DFT results

compound & method & remark & result \\
\hline
one Nb atom on free-standing monolayer 1H-MoS2 with three empty S columns about one ring & r2SCAN+rVV10 & not checked against measurements; leaving the opening costs more & penetration barrier through the sheet from the landing site 2.39 eV \\
one H atom interacting with a free-standing 1H-MoS$_2$ monolayer containing one V_S on its top face & rev-vdW-DF2 on r2SCAN+rVV10 geometries & r2SCAN+rVV10 missed the one such barrier measured; partly strain, at r2SCAN+rVV10's lattice constant & penetration barrier from the landing site, approaching from above 2.03 eV; bottom-to-top penetration barrier from the landing site 0.71 eV; energy at the translocation transition state referenced to the gas-phase atom -0.63 eV; transition-state energy for passing through the sheet, relative to ½ H$_2$ 1.80 eV; penetration TS energy referenced to an adatom on the defect-free sheet 0.16 eV \\
one Ga atom on a free-standing 1H-WS$_2$ monolayer with an S tetravacancy, two adjacent sites vacant in both the top and bottom faces & RPBE on r2SCAN+rVV10 geometries & not checked against measurements & penetration barrier through the sheet from the landing site 2.53 eV \\
one V atom on free-standing monolayer 1H-WSe2 with O in place of one Se of the upper face & RPBE on r2SCAN+rVV10 geometries & not checked against measurements; the path crosses beside the opening; from below, a trap on the path costs more to leave; assumes that the spin changes freely & energy barrier for penetration through the sheet from above, measured from the landing site 1.31 eV; activation energy for passing through the sheet from below, starting from the landing site 1.12 eV \\
one C atom on free-standing graphene with a Stone-Wales defect & r2SCAN+rVV10 & r2SCAN+rVV10 missed the one such barrier measured; bonds of the sheet break open; a trap on the path costs more to leave; only between two bound sites, not for getting free; leaving the opening costs more; changing places with one of the sheet's atoms may be far easier & penetration barrier through the sheet from the landing site 0.34 eV \\
one Cl atom on free-standing graphene with a divacancy whose 4 rim atoms each carry one H & HSE06-D3(BJ) on r2SCAN+rVV10 geometries & r2SCAN+rVV10 missed the one such barrier measured; the atom probably desorbs more easily than it passes; partly strain, at r2SCAN+rVV10's lattice constant & penetration barrier through the sheet from the landing site 3.97 eV \\
one Ga adatom on unsupported monolayer 1H-MoS$_2$ with both S sites of one vertical column occupied by O & RPBE on r2SCAN+rVV10 geometries & not checked against measurements & penetration barrier through the sheet from the landing site 5.06 eV \\
individual K atom on a free-standing 1H-MoSe$_2$ membrane with a hole of one Mo atom and the six Se atoms bonded to it & rev-vdW-DF2 on r2SCAN+rVV10 geometries & not checked against measurements; the empty opening is metastable; leaving the opening costs more & penetration barrier through the sheet from the landing site 0.84 eV \\
single Re atom on suspended single-layer 1T-PtS$_2$ with one V_S in the top face & HSE06+rVV10 on r2SCAN+rVV10 geometries & not checked against measurements; the saddle is unconfirmed; a trap on the path costs more to leave; from below, a trap on the path costs more to leave & energy barrier for penetration through the sheet from above, measured from the landing site 4.18 eV; activation energy for passing through the sheet from below, starting from the landing site 1.14 eV \\
one Ca atom on free-standing monolayer 1H-MoTe2 with O in place of one Te of the upper face & r2SCAN+rVV10 & not checked against measurements & energy barrier for penetration through the sheet from above, measured from the landing site 3.51 eV; activation energy for passing through the sheet from below, starting from the landing site 1.89 eV \\
single Ga atom on freestanding monolayer 1H-MoTe$_2$ with an O_Te substitutional defect in the upper face & HSE06+rVV10 on r2SCAN+rVV10 geometries & not checked against measurements & energy barrier for penetration through the sheet from above, measured from the landing site 2.65 eV; activation energy for passing through the sheet from below, starting from the landing site 2.02 eV \\
one Cl atom interacting with a free-standing 1H-WSe$_2$ monolayer containing one V_Se on its top face & HSE06-D3(BJ) on r2SCAN+rVV10 geometries & r2SCAN+rVV10 missed the one such barrier measured; bonds of the sheet break open; the atom probably desorbs more easily than it passes; partly strain, at r2SCAN+rVV10's lattice constant & penetration barrier from the landing site, approaching from above 7.25 eV; bottom-to-top penetration barrier from the landing site 4.97 eV \\
one F atom on free-standing graphene with a divacancy rebuilt as three pentagons and three heptagons & RPBE-D3(0) on r2SCAN+rVV10 geometries & r2SCAN+rVV10 missed the one such barrier measured; bonds of the sheet break open; the atom probably desorbs more easily than it passes; partly strain, at r2SCAN+rVV10's lattice constant & penetration barrier through the sheet from the landing site 4.90 eV \\